| formula | space group | case | method | remark | result |
|---|---|---|---|---|---|
| Ga$_{16}$Al$_{15}$Si$_2$As$_{31}$ | R3m | - | HSEsol | - | net magnetic moment μ 0.0 μ_B/atom |
| NaLaNi4In4 | P2/m | (100) surface | r2SCAN meta-GGA | on the Na side of (100), C next to In, La and Ni, O to In and Na | energy of dissociatively adsorbed CO with adjacent fragments, using the r²SCAN functional -0.67 eV |
| (100)-oriented Ag$_3$VTe$_4$ surface | P$\bar{4}$3m | - | r²SCAN+rVV10 | - | γ$_{surf}$ 0.4 J m⁻² |
| La$_{24}$Cu$_{21}$Sb$_{32}$ | R3 | - | r2SCAN meta-GGA | - | calculated band-gap energy 0.0 eV |
| Li$_3$Cd$_{20}$SbSe$_{24}$ | R3 | silver in an interstitial position | r²SCAN+rVV10 | - | single-atom silver binding energy in the host -0.01 eV; relaxation volume of one Ag interstitial 9.6 Å^3; Ag-induced change in net cell magnetic moment (one atom added) 1 μB |
| Cu$_3$AuO$_4$ | P$\bar{6}$m2 | - | r2SCAN meta-GGA | - | bulk elastic modulus 165 GPa |
| Li$_4$TiSe$_4$ | Pnma | - | derived from HSE06, and from the study of doping limits (r²SCAN+rVV10, against HSE06's band edges) | - | energy span from the hole-doping limit to the electron-doping limit 1.21 eV |
| Bi3FeO7 | P21 | - | r²SCAN+U+rVV10 | - | net magnetic moment μ 0.0 μ_B/atom |
| Ba12Zn11PdZr2S28 | P1 | (001) surface | r2SCAN meta-GGA | may be polar | γ$_{surf}$ 0.6 J m⁻² |
| NaBa2(O2)3 | P42/mnm | - | r2SCAN meta-GGA | - | V/N 17 Å3/atom |
| CsSc3O5 | P21/m | - | r2SCAN meta-GGA | - | V/N 16 Å3/atom |
| ScB$_3$C$_3$ | R$\bar{3}$c | - | r2SCAN meta-GGA | - | V/N 10 Å3/atom |
| Sc13Zr2N16 | I4/mmm | - | r2SCAN meta-GGA | the magnetic order is undecided | net magnetic moment μ 0.0 μ_B/atom |
| Lu$_3$Ni$_2$ | C2/m | - | r2SCAN meta-GGA | the magnetic order is undecided | maximum magnetic moment on an individual atom 0.04 μB; μ$_{0M}$ 0.03 T; Fermi-level spin polarization magnitude 15 %; energetic preference for ferromagnetism over the lowest-lying alternative ordering 4 meV per magnetic atom |
| AcWN$_3$ | Amm2 | - | HSE06 hybrid DFT | - | calculated minimum direct energy gap 1.94 eV; calculated E$_{gap}$ with SO coupling 1.05 eV; ρ 11.20 g cm⁻³; signed distance to the hull of all other phases (positive above) -49 meV/atom |
| Hg$_7$Zn$_8$MnSe$_8$S$_8$ | R3m | - | r²SCAN+rVV10 | - | formation energy -0.6 eV/atom |